compound, space group, functional, result
GaAlBP3, Imm2, r2SCAN, unit-cell parameter a 3.601 Å; lattice parameter b 3.619 Å; lattice parameter c 15.93 Å; ρ 3.206 g cm⁻³; ⟨d_NN⟩ 2.204 Å; average distance d_avg from P to the 4 nearest atoms 2.245 Å
Cu₂CdSiSe₂Te₂, Fmm2, r2SCAN, unit-cell parameter a 8.386 Å; lattice parameter b 8.458 Å; lattice parameter c 11.34 Å; ρ 5.622 g cm⁻³; ⟨d_NN⟩ 2.455 Å